N/Cl anion-codoped Pca21 ZrO2, N on 1.56% and Cl on 1.56% of the anion sublattice (stress-free, Zr32O62NCl cell) was studied in r2SCAN+rVV10, where its mean atomic charge of Zr from Bader analysis equals 2.68 e, its mean atomic charge of O from Bader analysis equals -1.34 e, its mean atomic charge of N from Bader analysis equals -1.66 e and its mean atomic charge of Cl from Bader analysis equals -0.70 e.
substoichiometric antipolar Pbca ZrO2 missing 3.12% of its oxygen atoms, with the vacancies uncompensated (clamped to the polar phase's (001) plane at 0% biaxial strain, in its own lowest orientation, Zr32O62 cell) was studied in r2SCAN+rVV10, where its mean atomic charge of Zr from Bader analysis equals 2.61 e and its mean atomic charge of O from Bader analysis equals -1.35 e.